Calculated properties

Ba4BiTe2I in I4/mmm; DFT (LDA); calculated smallest direct gap: 0.276 eV
cubic K3TeF in Pm-3m, no. 221; SCAN; calculated smallest direct gap: 3.140 eV
orthorhombic C4H6N2Te2Ge in Pmmn, no. 59, at 4 GPa; HSE06+D3(BJ); calculated smallest direct gap: 2.797 eV
B2PAs in R3m, -2.4% biaxial strain in the (10-10) plane; DFT-HSE06; calculated smallest direct gap: 3.543 eV; hole mass (harmonic mean over directions): 0.248 m_e